According to rev-vdW-DF2, cyclo[CH2CH2CH2CH2CH2CH2CH2CH2] adsorbed on Rh(211) has a shortest H–Rh bond length between adsorbate and surface of 2.01 Å and a maximum C–C bond distance in the adsorbate of 1.54 Å.
At the rev-vdW-DF2 level, surface-bound Al(CH₃CH(CH₂)CH₃)2(acac) on RhAl(110) terminated by both aluminum and rhodium atoms (acac: acetylacetonate) shows a shortest H–Rh bond length between adsorbate and surface of 1.91 Å, a shortest C–Rh bond length between adsorbate and surface of 2.18 Å, a shortest O–Al bond length between adsorbate and surface of 1.89 Å, a shortest C–Al bond length between adsorbate and surface of 2.54 Å, a longest intra-adsorbate Al-C bond length of 1.98 Å and a maximum C–C bond distance in the adsorbate of 1.54 Å.